{"compound": "Al₂Pu", "space_group": "P6/mmm", "method": "rev-vdW-DF2", "remark": "not the ground state", "electronic density of states near the Fermi level (within about 0.2 eV) [states/eV per atom]": 1.518, "mean Fermi velocity ⟨vF⟩ [10⁵ m/s]": 2.142, "spin polarization near EF [%]": 60.93, "largest single-site spin moment (m_max) [μ_B]": 5.006}
{"compound": "Sc5Sb4Se", "space_group": "I4/m", "system": "+0.75% uniaxial strain along [100]", "method": "PBEsol", "electronic density of states near the Fermi level (within about 0.2 eV) [states/eV per atom]": 0.280, "ΔE vs. the undeformed cell [meV per atom]": 0.498, "σ (uniaxial, tension positive) [GPa]": 0.937}
{"compound": "V₂MnB₄", "space_group": "Immm", "method": "HSE06", "electronic density of states near the Fermi level (within about 0.2 eV) [states/eV per atom]": 0.255, "spin polarization near EF [%]": 17.36, "largest single-site spin moment (m_max) [μ_B]": 3.067}
{"compound": "GaCo₆MgC₂", "space_group": "Fm3̄m", "system": "[111] axis strained uniaxially by +1.5%", "method": "r2SCAN", "electronic density of states near the Fermi level (within about 0.2 eV) [states/eV per atom]": 0.470, "spin polarization near EF [%]": 22.98, "largest single-site spin moment (m_max) [μ_B]": 0.977}